## the reaction Al(N(CH3)2)(CH3)2* → Al(CH3)2* + N(CH3)2* on Mo(110)
r2SCAN+rVV10//rev-vdW-DF2 results
remark: the same calculation in rev-vdW-DF2 missed its lab check
intrinsic activation energy of the surface step, from the adsorbed reactant: 0.45 eV
transition-state energy referenced to the vapour-phase reactant: -2.31 eV

## non-crystalline Ga-Zn oxide of metal composition Ga:Zn = 2:1, O atom (neighbours Ga at 1.82 Å (which has 4 O), Ga at 1.89 Å (3 O), Zn at 1.99 Å (4 O); 2.87 Å from the defect) at an O vacancy holding one H (charge 0; as H on metal; the missing O was bonded to 2 Ga and 1 Zn; nearest metals Ga at 1.8 Å, Ga at 2.1 Å, Zn at 2.4 Å, Ga at 3.6 Å and Ga at 3.6 Å)
HSE06 on r2SCAN geometries results
remark: a learned potential made the glass; it may ionize in a larger cell; this form is never the stable one in HSE06
s-projected atomic spin population (PAW sphere): 0.014 electrons
p component of the local spin magnetization in the PAW sphere: 0.035 electrons

## gas-phase dissociative electron attachment e⁻ + BH2Me → BHMe + H⁻
ωB97M-V//ωB97X-D3(BJ) results
remark: not checked against measurements
thermodynamic energy threshold E<sub>thr</sub> at 0 K: 3.71 eV

## a-InGaZnO (In:Ga:Zn = 4:1:1), In atom (bonded to 5 O at 2.06 to 2.24 Å), defect-free, quenched sample 1
r2SCAN with semicore states results
remark: such values missed their lab check, which had only other elements; a learned potential made the glass
C_Q(¹¹⁵In): 315 MHz

## SiMe3(NHSiMe3) adsorbed on fluorinated α-Al2O3(0001), with 15.3 bridging F per nm², coverage 0.73 per nm², intact
r2SCAN+rVV10 results
net charge of the adsorbed species by Bader partitioning: 0.03 e
adsorption-induced change in vacuum level, ΔE<sub>vac</sub>: 0.05 eV

## reactant complex (RC) for the ligand-exchange reaction SiH<sub>2</sub>Cl<sub>2</sub> + AlI<sub>3</sub> → SiH<sub>2</sub>ClI + AlClI<sub>2</sub> in the gas phase, singlet
PBE0-D3(BJ)//ωB97X-D3(BJ) results
remark: not checked against measurements
H(298 K) − ΣH(free reactants, 298 K): -38.0 kJ/mol

## amorphous Si<sub>36</sub>N<sub>22</sub>C<sub>28</sub>H<sub>54</sub> (SiCN:H, [H] = 39 at.%), reaction Si-C + H2O → Si-OH + H-C of one molecule with one Si-C bond, at one 1.92 Å bond picked for a low transition state, with the attacked Si bonded to 2 N and 2 C, and the leaving C to 1 H and 3 Si at angles of 93°, 102° and 146° to the bond, in the product
r2SCAN+rVV10 results
remark: the glass is a bond-switching model
Si–C distance for the scissile bond (attacked to departing atom): 3.06 angstrom
distance between the attacked Si and the O of the molecule: 1.66 angstrom
d(O_molecule–H_transferred): 1.83 angstrom
distance between the leaving C and the transferred H: 1.09 angstrom

## clean W(110), reaction MoF6 → MoF5* + F* at a full inhibitor layer of acetylacetone (enol) (bound by Hacac → C5H7O2* + ½ H2; 2.7 per nm²), 1.48 nm² cell, gas at 10 Pa
transition-state theory on r2SCAN+rVV10 results
remark: not checked against measurements; each molecule is taken to wait as the bound ion; from a constrained structure, not a true saddle; the inhibitors move aside, over an unknown barrier; the rate leaves out the wait in a deeper state, so may be far too fast; the top may be a constrained point on the way into the layer; with estimated vibrations
log10 k<sub>r</sub> (reverse reaction, k<sub>r</sub> in s⁻¹) at 400 °C: -1.4

## amorphous InGaZnO<sub>4</sub> generated with a cooling rate of 270 K/ps, Ga atom (bonded to 4 O at 1.81 to 1.94 Å), defect-free, quenched sample 5
r2SCAN with semicore states results
remark: such values missed their lab check; a learned potential made the glass
⁷¹Ga quadrupolar coupling constant C_Q: -26.6 MHz

## wurtzite zinc(II) oxide, defect pair of the H interstitial and a Li atom occupying a Zn lattice site (H<sub>i</sub>–Li<sub>Zn</sub>), charge 0, C3v symmetry, local vibrational mode: the 3rd highest of 5, shared by the defect's Li and H, 2-fold degenerate
r²SCAN results
remark: its lab check passed, but had no case like this; may lie within the host's longitudinal optical band
Δω<sub>harm</sub> (⁷Li → ⁶Li at the defect): 19.6 1/cm

## α-cristobalite SiO2(101) with 4.9 single silanols per nm², etch step (*O)3Si(OCH3) + H2O(g) → (*O)3Si(OH) + CH3OH(g) (H2O replacing OCH3), 1.63 nm² cell
HSE06-D3(BJ)//r2SCAN+rVV10 results
remark: not checked against measurements
binding energy of the reactant to the surface (negative if bound): -0.69 eV
ΔE<sub>rxn</sub> with reactants and products at infinite separation: 0.12 eV
reaction energy ΔE at the most favourable site found (isolated reactants to isolated products): 0.05 eV
energy of the adsorbed products relative to the separated reactants: -0.54 eV
E<sub>des</sub> of the gaseous product: 0.66 eV

## a 5-layer stack of MoS2 in AbA BcB CbC AcA CbC stacking, sites lettered from the bottom, anions in capitals
optB86b-vdW results
remark: not checked against measurements
interlayer spacing between layers 1 and 2 from the bottom (nearest atomic planes): 3.037 angstrom
interlayer spacing between layers 2 and 3 from the bottom (nearest atomic planes): 3.058 angstrom
interlayer spacing between layers 3 and 4 from the bottom (nearest atomic planes): 3.037 angstrom
interlayer spacing between layers 4 and 5 from the bottom (nearest atomic planes): 3.038 angstrom

## amorphous SiBCN with 8% H (modelled as Si28B24N54C8H10), one CO molecule, at one cell's bottleneck, in a ring of 3 Si, 4 B, 1 C and 6 N atoms, centred 1.56 Å from the nearest atom of the undisturbed glass, closest contact O to H 1.86 Å
transition-state theory on r2SCAN+rVV10 results
remark: not checked against measurements; the glass is a bond-switching model; may hold only below about 10^4 Pa; for the intact gas, which may also react with the glass; uncertain by an order of magnitude or more; a real film may be far more permeable
log₁₀[P/(mol m⁻¹ s⁻¹ Pa⁻¹)] (that cell, dilute gas, 25 °C): -45.3

## monoclinic gallia, P atom occupying a Ga lattice site (P<sub>Ga</sub>), tetrahedral Ga site, charge +2, no free-carrier scattering, 1e20 defects/cm³, averaged over directions
PBEsol (partly with r2SCAN force constants) + T-matrix and Boltzmann transport results
remark: the same calculation in r2SCAN missed its lab check on dopants that give free carriers; the defect's scattering is probably a little low
κ<sub>L</sub> at 200 K: 22.1 W/mK
κ<sub>L</sub> at 400 K: 10.8 W/mK
κ<sub>L</sub> at 600 K: 7.26 W/mK

## gas-phase dissociative ionization e⁻ + NiCpH → NiH⁺ + Cp + 2 e⁻
PBE0-D3(BJ)//ωB97X-D3(BJ) results
remark: not checked against measurements
thermodynamic energy threshold E<sub>thr</sub> at 0 K: 11.31 eV

## beta-trisilicon tetranitride, silicon–nitrogen divacancy (Vac<sub>Si</sub>–Vac<sub>N</sub>), charge -1, on the N site with 3 Si at 1.73 Å and the N site with 3 Si at 1.73 to 1.74 Å
r²SCAN results
remark: the vacancy's electrons may be shared out unevenly
atoms-in-molecules (AIM) charge of one nitrogen atom 1.8 Å from the defect's center: -1.50 e
atoms-in-molecules (AIM) charge of one silicon atom 1.9 Å from the defect's center: 3.06 e
atoms-in-molecules (AIM) charge of one nitrogen atom 2.2 Å from the defect's center: -2.28 e
atoms-in-molecules (AIM) charge of one silicon atom 2.3 Å from the defect's center: 3.07 e
partial charge q from Bader analysis of one N atom 2.5 Å away from the defect center, the lower in signed value of 2 types there: -2.29 e
Bader charge of one N atom 2.5 Å from the defect center (higher value of the 2 types at that distance): -2.23 e